Relaxed structures from a DFT study of SiH(CH3)3 adsorbed on Mo(110) precovered with 10.7 Si per nm²

They can include metastable forms and reference structures, such as a clean host or a free molecule. Learned potentials proposed many of the starting structures, and made any amorphous part.

A slab (C3H10Mo64Si13), relaxed in rev-vdW-DF2 with the first 32 atoms held:
90
Lattice="10.9074 0 0 -3.6358 10.2836 0 0 0 27.5" pbc="T T F"
Mo 0 0 6
Mo 2.727 0 6
Mo 5.454 0 6
Mo 8.181 0 6
Mo -0.909 2.571 6
Mo 1.818 2.571 6
Mo 4.545 2.571 6
Mo 7.272 2.571 6
Mo -1.818 5.142 6
Mo 0.909 5.142 6
Mo 3.636 5.142 6
Mo 6.363 5.142 6
Mo -2.727 7.713 6
Mo 0 7.713 6
Mo 2.727 7.713 6
Mo 5.454 7.713 6
Mo 0.909 1.285 8.226
Mo 3.636 1.285 8.226
Mo 6.363 1.285 8.226
Mo 9.089 1.285 8.226
Mo 0 3.856 8.226
Mo 2.727 3.856 8.226
Mo 5.454 3.856 8.226
Mo 8.181 3.856 8.226
Mo -0.909 6.427 8.226
Mo 1.818 6.427 8.226
Mo 4.545 6.427 8.226
Mo 7.272 6.427 8.226
Mo -1.818 8.998 8.226
Mo 0.909 8.998 8.226
Mo 3.636 8.998 8.226
Mo 6.363 8.998 8.226
Mo 2.732 0.005 10.437
Mo 8.185 0.006 10.438
Mo 4.541 2.564 10.437
Mo 9.994 2.565 10.435
Mo 0.913 5.148 10.435
Mo 6.367 5.148 10.436
Mo 2.723 7.707 10.438
Mo 8.176 7.706 10.437
Mo 1.816 2.572 10.451
Mo 7.269 2.572 10.453
Mo -1.813 5.138 10.486
Mo 3.641 5.137 10.487
Mo -0.002 7.714 10.453
Mo 5.451 7.715 10.453
Mo -3.63 10.28 10.487
Mo 1.824 10.28 10.489
Mo 3.595 1.314 12.618
Mo 9.05 1.317 12.615
Mo 0.054 3.818 12.57
Mo 5.51 3.816 12.575
Mo 1.775 6.452 12.614
Mo 7.231 6.456 12.614
Mo -1.761 8.959 12.575
Mo 3.691 8.96 12.58
Mo 0.908 1.282 12.74
Mo 6.361 1.28 12.747
Mo 2.73 3.859 12.74
Mo 8.185 3.862 12.744
Mo -0.914 6.421 12.745
Mo 4.539 6.421 12.744
Mo 0.913 9.001 12.746
Mo 6.367 9.005 12.745
Si 2.514 0.002 14.611
Si -0.981 2.771 14.609
Si 4.471 2.771 14.612
Si 0.696 5.141 14.608
Si 6.15 5.155 14.603
Si 2.664 7.89 14.603
Si 8.096 7.91 14.606
Si 4.354 10.282 14.609
Si 4.924 0.375 14.846
Si 10.395 0.379 14.838
Si 3.108 5.499 14.843
Si 8.552 5.522 14.849
H 5.519 7.667 16.249
Si 5.481 7.684 17.757
H 3.776 9.506 17.924
H 4.751 5.303 17.978
H 2.998 7.907 17.954
H 7.902 8.239 18.042
H 6.914 9.717 18.006
H 6.522 5.431 18.053
C 3.869 8.479 18.31
C 5.583 5.909 18.369
C 6.95 8.68 18.376
H 3.817 8.525 19.41
H 5.538 5.874 19.469
H 6.96 8.716 19.476

A slab (C3H10Mo64Si13), relaxed in rev-vdW-DF2 with the first 32 atoms held:
90
Lattice="10.9074 0 0 -3.6358 10.2836 0 0 0 27.5" pbc="T T F"
Mo 0 0 6
Mo 2.727 0 6
Mo 5.454 0 6
Mo 8.181 0 6
Mo -0.909 2.571 6
Mo 1.818 2.571 6
Mo 4.545 2.571 6
Mo 7.272 2.571 6
Mo -1.818 5.142 6
Mo 0.909 5.142 6
Mo 3.636 5.142 6
Mo 6.363 5.142 6
Mo -2.727 7.713 6
Mo 0 7.713 6
Mo 2.727 7.713 6
Mo 5.454 7.713 6
Mo 0.909 1.285 8.226
Mo 3.636 1.285 8.226
Mo 6.363 1.285 8.226
Mo 9.089 1.285 8.226
Mo 0 3.856 8.226
Mo 2.727 3.856 8.226
Mo 5.454 3.856 8.226
Mo 8.181 3.856 8.226
Mo -0.909 6.427 8.226
Mo 1.818 6.427 8.226
Mo 4.545 6.427 8.226
Mo 7.272 6.427 8.226
Mo -1.818 8.998 8.226
Mo 0.909 8.998 8.226
Mo 3.636 8.998 8.226
Mo 6.363 8.998 8.226
Mo 2.731 0.006 10.438
Mo 8.186 0.006 10.437
Mo 4.541 2.565 10.435
Mo 9.995 2.564 10.437
Mo 0.914 5.148 10.437
Mo 6.367 5.148 10.435
Mo 2.723 7.706 10.437
Mo 8.176 7.707 10.438
Mo 1.816 2.572 10.453
Mo 7.27 2.572 10.451
Mo -1.813 5.138 10.487
Mo 3.64 5.139 10.486
Mo -0.003 7.715 10.453
Mo 5.452 7.715 10.453
Mo -3.63 10.28 10.489
Mo 1.824 10.28 10.487
Mo 3.597 1.318 12.614
Mo 9.049 1.314 12.618
Mo 0.056 3.816 12.575
Mo 5.508 3.818 12.57
Mo 1.778 6.456 12.614
Mo 7.228 6.453 12.614
Mo -1.763 8.959 12.58
Mo 3.693 8.959 12.575
Mo 0.908 1.281 12.746
Mo 6.361 1.282 12.74
Mo 2.731 3.863 12.744
Mo 8.184 3.859 12.74
Mo -0.915 6.421 12.744
Mo 4.54 6.421 12.744
Mo 0.913 9.006 12.744
Mo 6.367 9.001 12.746
Si 2.537 0 14.605
Si 7.968 0.003 14.612
Si 4.474 2.772 14.608
Si 9.925 2.77 14.612
Si 6.149 5.142 14.608
Si 0.696 5.156 14.604
Si -2.789 7.892 14.606
Si 2.643 7.909 14.604
Si 4.941 0.379 14.841
Si 10.378 0.375 14.846
Si 3.099 5.522 14.85
Si 8.561 5.5 14.84
H 0.066 7.669 16.242
Si 0.03 7.695 17.75
H -2.378 8.345 17.926
H -1.333 9.784 17.928
H 0.672 5.298 18.046
H -1.096 5.475 17.983
H 2.509 7.826 18.047
H 1.793 9.453 17.979
C -1.426 8.752 18.299
C -0.169 5.931 18.367
C 1.646 8.432 18.366
H -1.483 8.792 19.399
H -0.212 5.905 19.467
H 1.657 8.484 19.466

A slab (C3H10Mo64Si13), relaxed in rev-vdW-DF2 with the first 32 atoms held:
90
Lattice="10.9074 0 0 -3.6358 10.2836 0 0 0 27.5" pbc="T T F"
Mo 0 0 6
Mo 2.727 0 6
Mo 5.454 0 6
Mo 8.181 0 6
Mo -0.909 2.571 6
Mo 1.818 2.571 6
Mo 4.545 2.571 6
Mo 7.272 2.571 6
Mo -1.818 5.142 6
Mo 0.909 5.142 6
Mo 3.636 5.142 6
Mo 6.363 5.142 6
Mo -2.727 7.713 6
Mo 0 7.713 6
Mo 2.727 7.713 6
Mo 5.454 7.713 6
Mo 0.909 1.285 8.226
Mo 3.636 1.285 8.226
Mo 6.363 1.285 8.226
Mo 9.089 1.285 8.226
Mo 0 3.856 8.226
Mo 2.727 3.856 8.226
Mo 5.454 3.856 8.226
Mo 8.181 3.856 8.226
Mo -0.909 6.427 8.226
Mo 1.818 6.427 8.226
Mo 4.545 6.427 8.226
Mo 7.272 6.427 8.226
Mo -1.818 8.998 8.226
Mo 0.909 8.998 8.226
Mo 3.636 8.998 8.226
Mo 6.363 8.998 8.226
Mo 2.732 0.006 10.435
Mo 8.185 0.007 10.436
Mo 4.541 2.564 10.438
Mo 9.994 2.565 10.438
Mo 0.914 5.147 10.438
Mo 6.368 5.147 10.437
Mo 2.723 7.706 10.436
Mo 8.177 7.706 10.435
Mo 1.815 2.573 10.454
Mo 7.27 2.573 10.455
Mo -1.812 5.138 10.488
Mo 3.642 5.137 10.488
Mo -0.002 7.714 10.452
Mo 5.451 7.714 10.451
Mo -3.631 10.28 10.486
Mo 1.823 10.28 10.487
Mo 3.593 1.313 12.614
Mo 9.047 1.312 12.616
Mo 0.057 3.818 12.579
Mo 5.51 3.816 12.578
Mo 1.779 6.458 12.616
Mo 7.231 6.46 12.613
Mo -1.763 8.959 12.571
Mo 3.69 8.958 12.57
Mo 0.904 1.278 12.746
Mo 6.358 1.28 12.748
Mo 2.732 3.861 12.745
Mo 8.185 3.861 12.747
Mo -0.91 6.424 12.742
Mo 4.542 6.422 12.743
Mo 0.912 9.002 12.743
Mo 6.367 9.004 12.741
Si -0.973 2.752 14.603
Si 4.471 2.761 14.609
Si 0.708 5.15 14.609
Si 6.155 5.15 14.605
Si 2.657 7.913 14.61
Si 8.105 7.92 14.61
Si -1.12 10.283 14.608
Si 4.335 10.279 14.606
Si 4.924 0.368 14.844
Si 10.375 0.364 14.85
Si 3.115 5.518 14.847
Si 8.562 5.529 14.83
H 7.395 2.829 16.509
C 7.294 2.422 17.53
H 7.867 1.482 17.573
H -1.025 4.536 17.553
H 6.232 2.178 17.688
H 7.004 5.737 17.778
H -0.567 3.119 18.523
C -1.174 4.037 18.524
Si 7.914 3.655 18.811
C 6.893 5.234 18.751
H 5.822 5.023 18.897
H -0.778 4.703 19.305
H 7.206 5.941 19.534
H 7.762 3.034 20.168

A slab (C3H10Mo64Si13), relaxed in rev-vdW-DF2 with the first 32 atoms held:
90
Lattice="10.9074 0 0 -3.6358 10.2836 0 0 0 27.5" pbc="T T F"
Mo 0 0 6
Mo 2.727 0 6
Mo 5.454 0 6
Mo 8.181 0 6
Mo -0.909 2.571 6
Mo 1.818 2.571 6
Mo 4.545 2.571 6
Mo 7.272 2.571 6
Mo -1.818 5.142 6
Mo 0.909 5.142 6
Mo 3.636 5.142 6
Mo 6.363 5.142 6
Mo -2.727 7.713 6
Mo 0 7.713 6
Mo 2.727 7.713 6
Mo 5.454 7.713 6
Mo 0.909 1.285 8.226
Mo 3.636 1.285 8.226
Mo 6.363 1.285 8.226
Mo 9.089 1.285 8.226
Mo 0 3.856 8.226
Mo 2.727 3.856 8.226
Mo 5.454 3.856 8.226
Mo 8.181 3.856 8.226
Mo -0.909 6.427 8.226
Mo 1.818 6.427 8.226
Mo 4.545 6.427 8.226
Mo 7.272 6.427 8.226
Mo -1.818 8.998 8.226
Mo 0.909 8.998 8.226
Mo 3.636 8.998 8.226
Mo 6.363 8.998 8.226
Mo 2.732 0.005 10.438
Mo 8.185 0.006 10.438
Mo 4.541 2.564 10.437
Mo 9.994 2.565 10.435
Mo 0.914 5.148 10.435
Mo 6.368 5.148 10.437
Mo 2.723 7.707 10.438
Mo 8.177 7.706 10.437
Mo 1.817 2.572 10.451
Mo 7.269 2.572 10.453
Mo -1.813 5.139 10.486
Mo 3.641 5.138 10.487
Mo -0.002 7.715 10.454
Mo 5.451 7.715 10.454
Mo -3.63 10.28 10.487
Mo 1.824 10.279 10.489
Mo 3.595 1.314 12.618
Mo 9.051 1.318 12.615
Mo 0.054 3.818 12.57
Mo 5.51 3.816 12.575
Mo 1.774 6.454 12.615
Mo 7.231 6.456 12.614
Mo -1.761 8.959 12.575
Mo 3.691 8.959 12.58
Mo 0.908 1.282 12.74
Mo 6.362 1.281 12.747
Mo 2.73 3.859 12.74
Mo 8.185 3.863 12.745
Mo -0.913 6.421 12.745
Mo 4.539 6.421 12.745
Mo 0.913 9.001 12.747
Mo 6.367 9.005 12.744
Si 2.515 0.003 14.612
Si 7.992 0 14.605
Si -0.979 2.771 14.608
Si 4.472 2.771 14.612
Si 0.696 5.141 14.609
Si 6.148 5.155 14.606
Si 2.665 7.892 14.608
Si 8.097 7.909 14.604
Si 4.924 0.375 14.846
Si 10.395 0.379 14.843
Si 3.107 5.499 14.839
Si 8.552 5.521 14.85
H 5.525 7.657 16.259
Si 5.492 7.683 17.767
H 3.154 8.553 17.937
H 4.169 5.574 18.004
H 7.408 9.272 17.996
H 4.327 9.889 17.958
H 5.914 5.236 18.055
H 7.972 7.587 18.064
C 4.138 8.866 18.319
C 5.135 5.943 18.382
C 7.169 8.269 18.383
H 4.078 8.901 19.419
H 5.097 5.919 19.483
H 7.184 8.32 19.483

A slab (C3H10Mo64Si13), relaxed in rev-vdW-DF2 with the first 32 atoms held:
90
Lattice="10.9074 0 0 -3.6358 10.2836 0 0 0 27.5" pbc="T T F"
Mo 0 0 6
Mo 2.727 0 6
Mo 5.454 0 6
Mo 8.181 0 6
Mo -0.909 2.571 6
Mo 1.818 2.571 6
Mo 4.545 2.571 6
Mo 7.272 2.571 6
Mo -1.818 5.142 6
Mo 0.909 5.142 6
Mo 3.636 5.142 6
Mo 6.363 5.142 6
Mo -2.727 7.713 6
Mo 0 7.713 6
Mo 2.727 7.713 6
Mo 5.454 7.713 6
Mo 0.909 1.285 8.226
Mo 3.636 1.285 8.226
Mo 6.363 1.285 8.226
Mo 9.089 1.285 8.226
Mo 0 3.856 8.226
Mo 2.727 3.856 8.226
Mo 5.454 3.856 8.226
Mo 8.181 3.856 8.226
Mo -0.909 6.427 8.226
Mo 1.818 6.427 8.226
Mo 4.545 6.427 8.226
Mo 7.272 6.427 8.226
Mo -1.818 8.998 8.226
Mo 0.909 8.998 8.226
Mo 3.636 8.998 8.226
Mo 6.363 8.998 8.226
Mo 2.732 0.006 10.438
Mo 8.185 0.006 10.435
Mo 4.54 2.565 10.437
Mo 9.995 2.565 10.437
Mo 0.914 5.148 10.438
Mo 6.367 5.148 10.436
Mo 2.723 7.706 10.436
Mo 8.177 7.706 10.437
Mo 1.815 2.572 10.454
Mo 7.269 2.573 10.451
Mo -1.812 5.138 10.488
Mo 3.641 5.138 10.487
Mo -0.003 7.714 10.453
Mo 5.452 7.714 10.452
Mo -3.63 10.279 10.488
Mo 1.823 10.28 10.486
Mo 3.596 1.316 12.617
Mo 9.045 1.313 12.611
Mo 0.057 3.817 12.577
Mo 5.51 3.818 12.572
Mo 1.777 6.458 12.615
Mo 7.231 6.455 12.617
Mo -1.762 8.958 12.576
Mo 3.691 8.959 12.571
Mo 0.906 1.28 12.746
Mo 6.358 1.28 12.742
Mo 2.731 3.862 12.748
Mo 8.184 3.861 12.744
Mo -0.912 6.422 12.745
Mo 4.542 6.423 12.743
Mo 0.914 9.005 12.745
Mo 6.366 9.001 12.742
Si 7.961 0.003 14.61
Si 4.477 2.768 14.607
Si 9.924 2.762 14.602
Si 0.704 5.149 14.609
Si 6.152 5.143 14.61
Si 2.658 7.911 14.608
Si 8.108 7.904 14.61
Si -1.107 10.282 14.607
Si 4.93 0.378 14.849
Si 10.368 0.369 14.83
Si 3.112 5.518 14.843
Si 8.562 5.511 14.847
H 1.624 2.378 16.509
C 1.974 2.604 17.531
H 3.017 2.258 17.611
H -3.114 9.89 17.628
H 9.577 2.127 17.717
H 1.972 3.699 17.651
C -2.702 10.186 18.606
C 10.021 2.4 18.688
H -1.67 9.806 18.661
Si 0.882 1.771 18.819
H -0.928 3.496 18.778
H -3.291 9.678 19.384
H 9.387 1.973 19.48
H 1.415 2.115 20.178
